Simulation summary

ωB97X-D3(BJ) predicts that an intermediate of the gas-phase protolysis HfI4 + (CH3)2NNH2 → Hf(CH3N(CH3)NH)I3 + HI (singlet, whose only reacting bonds are the old H-N and the new Hf-N) has a r_H–I (bond formed during the reaction) of 2.11 Å and a Mayer bond order of the H–I bond formed in the reaction of 0.54.
r2SCAN+rVV10 predicts that a freestanding ZrO2 membrane with (111) faces and 6 cation layers, derived from the monoclinic P21/c polymorph (bare, doped with 1 Ti for Zr per 49 Å² cell, dopants in the outermost cation layer) (remark: not checked against measurements) has a mean change on doping in the bond vectors of cation layer 1, counted from the face near the dopants of 0.21 Å, a mean change on doping in the bond vectors of cation layer 2, counted from the face near the dopants of 0.06 Å, a mean change on doping in the bond vectors of cation layer 3, counted from the face near the dopants of 0.02 Å, a mean change on doping in the bond vectors of cation layer 4, counted from the face near the dopants of 0.01 Å, a mean change on doping in the bond vectors of cation layer 5, counted from the face near the dopants of 0.00 Å and a mean change on doping in the bond vectors of cation layer 6, counted from the face near the dopants of 0.00 Å.
DFT (PBEsol) predicts that cadmium-doped ZnO, hexagonal BN-like polymorph with planarity enforced, 25% cation-site doping (clamped to the wurtzite phase's (0001) plane at +3% biaxial strain, one quasi-random Zn36Cd12O48 cell) (remark: not checked against measurements) has an a lattice parameter of 3.420 Å and a lattice parameter c of 4.758 Å.
HSE06 on r2SCAN+rVV10 geometries predicts that a rocksalt (RS) Al0.67Sc0.33N supercell with substitutional doping of 8.33 Hf per 100 cations and 8.33 C per 100 anions (stress-free, one quasi-random Al28Sc16Hf4C4N44 cell) (remark: the same calculation in r2SCAN+rVV10 missed its lab check) has a relative energy with respect to the wurtzite phase of 90.0 meV per formula unit.
hybrid DFT (HSE06) predicts that a Ti–H defect pair (Ti_Hf–H_i) in hafnon (HfSiO4) (charge 0, spin 1/2, about C1 symmetry, nucleus: O with 1 Si at 1.62 Å, 1 Hf at 2.11 Å and 1 Ti at 2.17 Å, 2.17 Å from the atom with the most spin) (remark: the sign means little, as η is near 1) has a ¹⁷O C_Q of -2.97 MHz and a η of 0.92.
r2SCAN+rVV10 with HSE06 band edges predicts that Au substituting for Al (AuAl) in ordered In0.75Al0.25As (No. 215) (an ordered alloy) (remark: spin-orbit coupling matters here, and is left out; less sure for a partly filled d or f shell; a lower state may be missing) has an acceptor ionization energy (0/-) of 0.52 eV and a (0/-) CTL below the CBM of 0.52 eV.
r2SCAN+rVV10 with HSE06 band edges gives Pb substituting for Mo (PbMo) in 3R-MoS2 (No. 160) (with the pure elements as reservoirs) (remark: not checked against measurements) a formation energy with the Fermi level at midgap of 6.55 eV and a most stable charge state with the Fermi level at midgap of -1 e.
ωB97X-D3(BJ) predicts that the transition state of the gas-phase protolysis PtCl2(CO)2 + HBr → PtBrCl(CO)2 + HCl (singlet path) has a breaking platinum–chlorine bond distance of 2.53 Å, a MBO of the breaking Pt–Cl bond of 0.46, a breaking hydrogen–bromine bond distance of 1.73 Å, a MBO of the breaking H–Br bond of 0.43, a forming Pt–Br bond length of 2.76 Å and a Mayer bond order between the bond-forming Pt and Br atoms of 0.38.
harmonic transition-state theory on rev-vdW-DF2 predicts that the reaction (CH3)2NNH2* → N(CH3)2* + NH2* on Ru(0001) precovered with 1.3 dmbd per nm² (1.59 nm² cell, dmbd: 2,3-dimethylbutadiene) (remark: this method missed its lab check on clean surfaces' barriers; may be too fast, as any rise to the separated fragments isn't counted) has a log10(k_f/s⁻¹) at 200 °C of 10.4, a log10(k_f/s⁻¹) at 300 °C of 10.9 and a log10(k_f/s⁻¹) at 400 °C of 11.2.
PBEsol on HSE06 geometries predicts that a Hf–vacancy defect pair (HfAl–VAl) in corundum (Al2O3) (charge +2, spin 2, about C1 symmetry, nucleus: O with 3 Al at 1.84 to 2.01 Å, 3.07 Å from the atom with the most spin) (remark: the ground state is unsure) has an isotropic part of the ¹⁷O hyperfine tensor of -6.27 MHz, a uniaxial hyperfine constant b of the oxygen-17 nucleus (A∥ = a + 2b) of -22.1 MHz, a ¹⁷O C_Q of -8.07 MHz and a net unpaired spin inside the atomic Voronoi polyhedron of 0.575 electrons.
r2SCAN+rVV10 + harmonic transition-state theory on rescaled rev-vdW-DF2 geometries and vibrations predicts that outward F diffusion at W(110) (the most weakly bound atom of an adsorbed layer of 10.5 F atoms/nm² (6 per cell), with the others left on the surface, from its most stable site up to 2.15 Å deep to that on the surface) (remark: not checked against measurements; the saddle leads to a state with another adatom moved) has a log10 k (k in s⁻¹) at 200 °C of 11.7, a log10 k (k in s⁻¹) at 300 °C of 11.9 and a log10 k (k in s⁻¹) at 400 °C of 12.0.
DFT (r2SCAN) predicts that a Ru interstitial defect (Ru_i) in anatase TiO2 (No. 141) (in the lowest form on its migration path) (remark: a rival form or path lies close; the supercell may bias an open shell's anisotropy; not checked against measurements) has a lowest principal elastic dipole moment at charge +4 and E_F = E_v (positive sign: defect expands the lattice) of 16.4 eV, an intermediate principal component of the defect elastic dipole in charge state +4, Fermi energy at the valence-band maximum, positive for a defect that expands the host of 24.4 eV and a largest principal elastic dipole component, q = +4, Fermi level referenced to and set at the VBM (positive sign for lattice dilation) of 29.7 eV.